PBEsol predicts that Pt2CuAl5 in Pm (-1.5% biaxial strain in the (010) plane) has an electronic density of states near the Fermi level (within about 0.2 eV) of 0.271 states/eV per atom, a strain energy of 2.725 meV/atom and a mean in-plane stress σ∥ (positive = tensile) of -2.007 GPa. LAK predicts that MgRuO3 in R-3 (in the MgFeO3 lattice) (remark: doubtful: the average over energy may be far from the value at the Fermi level itself, and can even change the other way) has an electronic density of states near the Fermi level (within about 0.2 eV) of 0.666 states/eV per atom. LDA gives a sheet of TaWS4 an electronic density of states near the Fermi level (within about 0.2 eV) of 0.411 states/eV per atom. optB88-vdW gives TaNb3VN5 in R3m (P = 6 GPa) an electronic density of states near the Fermi level (within about 0.2 eV) of 0.560 states/eV per atom.